Compound & Symmetry & Method & Calculated band gap [eV] \\
\hline
monoclinic Mg2Si5N8 & Cc, no. 9 & DFT-r2SCAN & 3.85 \\